Simulation summary

r²SCAN gives MgZr3Co4 in R-3m, rhombohedral a bulk modulus K of 128 GPa.
r²SCAN predicts that Ca2AuN in R3m has a Pugh's ratio B/G of 1.90, a v_l of 4.15 km s⁻¹, a transverse sound velocity of 2.31 km s⁻¹, a mean sound speed of 2.57 km s⁻¹, a Debye temp. of 282 K and an amorphous limit of the lattice thermal conductivity of 0.66 W/m-K.